DFT results

| Crystal | Space group | System | Functional | Ionization energy [eV] |
|---|---|---|---|---|
| rhombohedral titanium tantalum oxide TiTa₃O₆(213̄4) | R3̄, #148 | terminated by TiTa₃O₆ over TiTa₃O₆, from the bulk band edges | r2SCAN+U | 3.80 |
| columbite magnesium metaniobate(100) | - | terminated by half a layer of Mg over O, from the bulk band edges | r2SCAN | 5.52 |
| rhombohedral BaSrTeSe(101̄1) | R3m, #160 | terminated by half a layer of Te over Ba, from the bulk band edges | r2SCAN+rVV10 | 4.96 |
| monoclinic manganese indium zirconium sulfide MnIn₂Zr₂S₆(101̄) | C2/m, #12 | terminated by 3 S over MnIn₂Zr₂, from the bulk band edges | r2SCAN | 4.53 |
| monoclinic boron disulfide(100) | P2₁/c, #14 | terminated by S over 2 S, from the bulk band edges | HSE06 | 6.42 |
| Ni5O6 | C2/m | (131) surface, ending in O over Ni5O4, from the bulk band edges | r2SCAN | 5.04 |
| monoclinic CaNiSi₂O₆(110) | C2/c, #15 | terminated by O over Ni, from the bulk band edges | HSE06 | 8.13 |
| Ca4GaNbO8 | P21/c | (10-2) surface, ending in Ca over O, from the bulk band edges | HSE06 | 4.59 |